Computed values

Within HSEsol, Cs2POF5 (I4mm) is found to have a calculated bandgap of 6.35 eV.
LiScSTe (P3m1) (cell parameters taken from LiLuSTe) was studied in LDA+SOC (remark: without LO-TO splitting), where its highest-frequency Γ mode without LO–TO splitting equals 371 cm^-1.